Calculated properties

compound; symmetry; system; theory; remark; work function φ [eV]
CoCu2Al4; -; (100) film, about 12 Å thick (on the ordered crystal's own axes), with In for the outermost Al; DFT (PBEsol); -; 4.02
monoclinic CuIn3(110) surface; No. 11; 10.6 Å film; DFT (PBEsol); -; 4.00
PtNiZn3; C2/c; (001) surface, 6.4 Å film; HSE12s+SOC; -; 4.70
tetragonal Ru2RhNi2Al5(110) surface; No. 99; 8.4 Å film; TM; -; 4.82
BaAu4As2; -; (100) film, about 12 Å thick (on the ordered crystal's own axes), with Cu for the outermost Au; DFT (r2SCAN); -; 4.57
triclinic VRuO3(010) surface; No. 2; 16.9 Å film; DFT (PBEsol); doubtful; 4.42
trigonal U2PN2(10-11) surface; No. 164; 8.7 Å film; PBEsol+SOC; doubtful; 2.38
HfTiCu; I4mm; (110) surface, 10.7 Å film; hybrid DFT (HSE06); -; 3.98
monoclinic LaRuSi2(010) surface; No. 11; 6.1 Å film; hybrid DFT (HSE06); -; 3.77
tetragonal ordered W0.5Mo0.5(100) surface; No. 129; 6.7 Å film; DFT (PBEsol); -; 4.85
orthorhombic Hf3CoGe2(100) surface; No. 62; 5.3 Å film; optB88-vdW; -; 3.98
rhombohedral Pd3AuSn2Sb6(0001) surface; No. 148; 3.8 Å film; DFT (r2SCAN); -; 4.71
Ti2VC; P63/mmc; (11-20) surface, 7.3 Å film; HSEsol; -; 3.35
orthorhombic Ir2Ni(100) surface; No. 71; 12.1 Å film; DFT (PBEsol); -; 5.08
tetragonal Zn2InAl2(100) surface; No. 139; 4.0 Å film; DFT (PBEsol); -; 4.31
rhombohedral ZrPd4Al3(10-10) surface; No. 166; 5.0 Å film; HSEsol; -; 4.44